We ran HSE06@PBE on CdP₂SnS₆ (R-3) (ordered R-3 structure with 100% unlike-atom pairs) and found that its calculated electronic band gap is 2.12 eV.